Computed values

Nb2Pt9Au [#123], H_i (q = 0) defect, 24-atom simulation cell, with respect to the elemental phases / HSE06 (remark: doubtful: it includes the strain energy of another functional's geometry) / energy of formation: 0.4 eV
Na5Li3 [Im-3m], Mg substituting for Na (next to 8 Na), 1 in 20 / r2SCAN / unit cell dimension a: 7.900 Å / average distance from the impurity site to the 8 nearest atoms: 3.384 Å / ΔV_atom/V_atom: -2.173 %
Y4N2STe2 (110) surface [#12], 11.1 Å thick layer / r2SCAN+D3(BJ) / electron affinity: 3.1 eV
SnGe10Si [#8], Si_i (q = 0) defect, 36-atom simulation cell, with respect to the elemental phases / r2SCAN (remark: doubtful) / energy of formation: 3.4 eV
H2CuSeO5 [P-1], neutral F interstitial, 36-atom cell, from the pure elements / SevenNet-0 (machine-learned potential) / energy of formation: -0.6 eV
Sc2Rh4Cu2B [I4/mmm], C substituting for B, 1 in 4 / PBEsol / DOS within ~0.4 eV of EF: 0.306 states/eV per atom
BiSbTe [#62], Si_Sb defect, 1 of 8 replaced / r2SCAN / substitution energy: 1.3 eV
KRbCdSiS4 [#23] / mBJ (remark: doubtful) / direction-averaged hole mass mh (harmonic mean): 2.386 mₑ
BiSbIn6S12 [Pm] / LDA (remark: doubtful: it includes the strain energy of another functional's geometry) / alloy formation enthalpy from the P21/m parent compounds BiIn3S6 and SbIn3S6: -0.453 meV per atom
HfCoSi (010) surface [#62], 3.8 Å thick layer / r2SCAN / DOS within ~0.2 eV of EF: 0.913 states/eV per atom
Ba2MnPt3Sn4 [#115], v_Sn (q = 0) defect (site 2 of 3), 30-atom supercell / r2SCAN / DOS within ~0.4 eV of EF: 0.534 states/eV per atom / spin polarization ratio near the Fermi energy: 1.45 % / total magnetic moment per cell: 11.75 μB / maximum spin magnetic moment on a single atom: 4.187 μB
Mo2Rh3Co3 [P-6m2] / PBEsol / DOS within ~0.4 eV of EF: 0.836 states/eV per atom / spin polarization ratio near the Fermi energy: -0.89 % / maximum spin magnetic moment on a single atom: 0.578 μB
Ba2N (dibarium nitride) [#166], (10-11) face, 10.1 Å thick layer / r2SCAN / surface energy per unit area: 0.3 J/m^2
TiNiAl2 [#156], Ni_Al (q = 0) defect (12-fold site), 36-atom simulation cell, with respect to the elemental phases / r2SCAN / energy of formation: -0.7 eV
GaS (gallium(II) sulfide) [#166], I_S defect, 1 of 14 replaced / HSE06 (remark: doubtful: it includes the strain energy of another functional's geometry) / substitution energy: 2.7 eV
Fr2BiF6, (10-11) thin film, around 8 Å in thickness, indices relative to the ordered structure's axes, outermost F exchanged for Cl / r2SCAN (remark: doubtful) / workfunction: 6.5 eV
Ti2Se3 [#11] / r2SCAN+D3(BJ) / ΔEf: -1.4 eV per atom
Mo2CrPtN [P4/mmm], neutral Mo-on-Pt antisite, 30-atom cell, from the pure elements / r2SCAN+rVV10 (remark: doubtful: it includes the strain energy of another functional's geometry) / energy of formation: 0.9 eV
Ni2AuInSb [P3m1], (11-20) surface, 4.2 Å film / MACE-MPA-0 (machine-learned potential) / surface energy per unit area: 0.8 J/m^2
NiAu2In [#123], Ni_In (q = 0) defect, 32-atom simulation cell, with respect to the elemental phases / HSE06 (remark: doubtful: it includes the strain energy of another functional's geometry) / energy of formation: 1.1 eV
ordered RuAs1.5P0.5 [#6], Bi_P defect, 1 of 4 replaced / PET-MAD-S 1.6 (machine-learned potential) / substitution energy: 1.9 eV
double perovskite Sr2CuOsO6 (100) surface, 8.0 Å thick layer / HISS (remark: doubtful: this k-mesh is coarse for a metal) / electron affinity: 4.4 eV
SrMoO4 (strontium molybdate) [#14], (001) face, 10.5 Å thick layer / LDA / electron affinity: 3.5 eV
Pd6CuZn2 [#69] / PBEsol / frequency of the lowest Γ-point optical mode (negative values denote imaginary frequencies): 106.7 cm^-1